Simulation summary

Bi3Ga3Au4 [P3m1, #156] / PET-OMAD-S (machine-learned potential) / modulus of rigidity (Hill average) 9.04 GPa / Young's modulus (Voigt–Reuss–Hill average) 26.10 GPa / C11 98.57 GPa / C12 69.99 GPa / C13 64.53 GPa / C33 94.85 GPa
Ir8Ta [I4/mmm, #139] / MACE-MPA-0 (machine-learned potential) / formation enthalpy -0.24 eV atom⁻¹
Nb3Te2 [I4/mmm, #139], uniaxially strained by +0.75% along [110] / vdW-DF2 / electronic density of states near the Fermi level (within about 0.2 eV) 0.500 states/eV per atom
Co2AgTi [P4/mmm, #123] / WC (remark: doubtful: it includes the strain energy of another functional's geometry) / formation enthalpy -0.01 eV atom⁻¹
ZnHg2Mg2Te5 [I-4m2, #119], (001) plane strained biaxially by +2% / DFT-r2SCAN / volume 33.8 Å3/atom
Sn3HfBa6O14 [Amm2, #38] / DFT-PBEsol / volume 15.3 Å3/atom
CSe2 [Pnma], at 8 GPa / HSE06+D3 / volume 20.2 Å3/atom
C4H8Cl2N8Zn [P21/c, #14], 1.5 GPa / rVV10 / conduction-band effective mass 2.45 m₀
RuCsRb2F6 [Fm-3m, #225] / SevenNet-l3i5 (machine-learned potential) / C11 76.01 GPa / C12 10.91 GPa / C44 -7.71 GPa
SnZnAg2Ba [Imm2, #44] / r²SCAN+SOC / volume 24.9 Å3/atom
Ti3N2O [C2/m, #12], using the Ti3C2O cell parameters / TM / electronic density of states near the Fermi level (within about 0.4 eV) 0.464 states/eV per atom
Ni3ZrSi2 [C2/m, #12] / r²SCAN-L / electronic density of states near the Fermi level (within about 0.4 eV) 0.577 states/eV per atom
Lu2ZnNi2 [Immm], -3% uniaxial strain along [100] / DFT-r2SCAN / a-axis length 4.005 Å / lattice constant b 5.332 Å / lattice constant c 7.960 Å / D_calc 10.41 g/cm^3 / mean nearest-neighbour distance 2.574 Å / shortest Lu–X distance (X in the first shell) 2.778 Å
CaLi4As2 [R-3m] / DFT-PBEsol / conduction-band effective mass 0.38 m₀
C2H9N5S7 [P-1, #2] / rVV10 / formation enthalpy 0.07 eV atom⁻¹
AgBaSi6 [P4/mmm, #123] / SOGGA11 / volume 20.4 Å3/atom
baddeleyite-type TiO2 [P21/c], +3% uniaxial strain along [010], other dimensions held / DFT-HSE06 / calculated direct gap Eg,dir 3.989 eV / hole eff. mass (directional harmonic avg.) 1.052 m₀ / strain energy per atom 8.835 meV atom⁻¹ / uniaxial stress σ (positive in tension) 9.795 GPa [experiment: unstrained TiO2 (anatase, I41/amd): smallest direct gap = 3.5 eV, hole mass = 0.8 m_e (298 K)]
Al2Co4MnCr [P4/mmm, #123] / DFT-PBEsol / wavenumber of the lowest-lying optical phonon at the Brillouin zone centre (negative if imaginary) 150.3 1/cm
MoTa4Zr [Amm2, #38], (010) plane strained biaxially by +1.5% / CHGNet 0.3.0 (machine-learned potential) / strain energy per atom 2.871 meV atom⁻¹ / direction-averaged in-plane stress σip (positive for tension) 1.667 GPa
TlScK2Cl6 [R3, #146], 30% unlike-species pairs, R3 ordering / DFT-HSE06 / D_calc 2.794 g/cm^3 / mean nearest-neighbour distance 2.695 Å / a-axis length 7.607 Å / lattice constant c 38.44 Å
HgCd2SSe2 [Imm2] / TPSS / formation enthalpy -0.44 eV atom⁻¹
Pd5Ti3 [P4/mmm, #123], uniaxially strained by -2.4% along [100] / EAM (force field) / strain energy per atom 0.244 meV atom⁻¹ / uniaxial stress σ (positive in tension) -0.160 GPa
ScAsRu2O6 [C2/m, #12] / DFT-PBEsol / formation enthalpy -1.11 eV atom⁻¹
AlCd4Hf5 [P4/mmm, #123], (001) plane strained biaxially by +0.5% / DFT-r2SCAN / a-axis length 3.046 Å / lattice constant c 21.94 Å / D_calc 11.17 g/cm^3 / mean nearest-neighbour distance 3.010 Å / shortest Al–X distance (X in the first shell) 2.924 Å / largest Al–ligand distance in the first coordination shell 3.046 Å